DFT results

Within r2SCAN+rVV10, the etch step (*Si)2(*SiF)SiF + HF(g) → (*Si)(*SiF)SiF2 + *SiH (HF breaking the Si-Si back bond; doped with P; P in place of a subsurface Si, two bonds from the site) on Si(100)-(2×1), with one F on each dimer atom (1.18 nm² cell) (remark: a state is metallic, and so sensitive to the k-mesh; its k-points omit Γ, so the gap may be too wide) is found to have a computed Eg of the thin slab before reaction, surface states included of 0.00 eV and a computed E_gap (thin slab, incl. surface states, TS) of 0.00 eV.

Within HSE06-D3(BJ)//r2SCAN+rVV10, the etch step (*GeF)(*Si)2SiF + HF(g) → (*GeF)(*Si)SiF2 + *SiH (HF breaking the Si-Si back bond) on (2×1) Si0.5Ge0.5(100) with one fluorine atom chemisorbed on each atom of the surface dimers (reacting Si initially bonded to F (1.60 Å), Si (2.35 Å), Si (2.36 Å) and Ge (2.47 Å), breaking the 2.36 Å bond, cell area 1.22 nm²) (remark: its k-points omit Γ, so the gap may be too wide; one random arrangement of the alloy) is found to have a computed Eg of the thin slab before reaction, surface states included of 1.82 eV, a position of the slab's highest filled level prior to reaction, with the vacuum level set to zero of -7.38 eV, a slab LUMO energy vs. vacuum before the reaction step of -5.55 eV, a computed E_gap (thin slab, incl. surface states, TS) of 1.80 eV and a computed HOMO–LUMO gap of the thin slab with the reaction products adsorbed, including surface states of 1.98 eV.

The etch step (*N)2(*NH)SiCl + HCl(g) → (*N)2SiCl2···*NH2 (HCl adding across the Si-N back bond (to *NH)) on β-Si3N4(0001) with 6.0 Cl and 6.0 NH per nm² (1.50 nm² cell) was studied in HSE06-D3(BJ)//r2SCAN+rVV10 (remark: one edge is a state of the slab's back), where its computed Eg of the thin slab before reaction, surface states included equals 4.97 eV, its position of the slab's highest filled level prior to reaction, with the vacuum level set to zero equals -7.06 eV, its slab LUMO energy vs. vacuum before the reaction step equals -2.09 eV, its computed E_gap (thin slab, incl. surface states, TS) equals 4.36 eV and its computed HOMO–LUMO gap of the thin slab with the reaction products adsorbed, including surface states equals 4.86 eV.

The reaction O-H* + NbF5 → O-NbF4* + HF (first ligand exchange) on SiO2(101) (α-cristobalite, 4.9 single silanols/nm²) (1.63 nm² supercell) was studied in HSE06-D3(BJ)//r2SCAN+rVV10, where its computed thin-slab Eg including surface states prior to reaction equals 7.75 eV, its ε_HOMO of the starting slab relative to the vacuum level equals -9.19 eV, its energy of the slab's lowest unoccupied state relative to the vacuum level before reaction equals -1.44 eV, its computed energy gap of the thin slab including surface states at the reaction's saddle point equals 5.81 eV, its computed thin-slab band gap including surface states after the reaction and removal of any gaseous product equals 5.44 eV and its E_HOMO − E_vac of the slab after the reaction step with any gaseous product removed equals -9.26 eV.

The etch step (*Ge)GeF3 + HF(g) → *GeH + GeF4(g) (HF breaking the last Ge-Ge back bond; once the site has reacted with 2 F2) on F-terminated Ge(100)-(2×1) (one F per dimer atom) (1.28 nm² surface cell) was studied in HSE06-D3(BJ)//r2SCAN+rVV10 (remark: its k-points omit Γ, so the gap may be too wide), where its computed Eg of the thin slab before reaction, surface states included equals 1.83 eV, its position of the slab's highest filled level prior to reaction, with the vacuum level set to zero equals -7.80 eV, its slab LUMO energy vs. vacuum before the reaction step equals -5.98 eV and its computed E_gap (thin slab, incl. surface states, TS) equals 1.83 eV.

The etch step (*C)3Si(OH) + HBr(g) → (*C)3SiBr + H2O(g) (HBr replacing OH) on 4H-SiC(0001), with one OH on each top Si atom (0.98 nm² cell) was studied in r2SCAN+rVV10 (remark: on the hexagonally stacked one of this polytype's two terraces; the saddle covers only a later part of the step; the saddle may be that of another motion), where its computed E_gap (thin slab, incl. surface states, TS) equals 1.78 eV.

A neutral Ge atom on Al's site in adsorbate-free AlN(11-20) (1.07 nm² supercell) was studied in HSE06-D3(BJ)//r2SCAN+rVV10 (remark: its k-points omit Γ, so the gap may be too wide; the reference has a trapped carrier, so it depends on that one's depth), where its computed gap of the thin slab with its surface states (with Ge in the fifth atomic layer) equals 1.08 eV, its highest occupied level of the slab (with Ge in the fifth atomic layer, relative to vacuum) equals -3.37 eV and its lowest unoccupied level of the slab (with Ge in the fifth atomic layer, relative to vacuum) equals -2.29 eV.

Within HSE06-D3(BJ)//r2SCAN+rVV10, the etch step *AlF3 + HF(g) → *AlF3-F + H (on 1 O) (HF splitting its H-F bond) on fluorinated α-Al2O3(0001), with 15.3 bridging F per nm² (1.37 nm² surface cell) (remark: a surface atom is also pulled from its site; the reacting atom has left the lattice) is found to have a computed HOMO–LUMO gap of the thin slab with the reaction products adsorbed, including surface states of 7.89 eV.